Calculated properties

Formula	Method	Remark	Result
Fm-3m DyH2(111) on P63mc AlN(10-10)	r2SCAN+rVV10 with HSE06 band edges	this method failed a lab check: a barrier's change between two metals on one substrate; 4f levels left out	barrier height Φ_Bn 1.73 eV; barrier height Φ_Bp 3.91 eV
Pnnm In4Te3(010)/C2/c Li3TaO4(001) heterointerface	r2SCAN+rVV10 with HSE06 band edges	-	VBO (In4Te3 relative to Li3TaO4) 4.37 eV; CBO (In4Te3 relative to Li3TaO4) -1.32 eV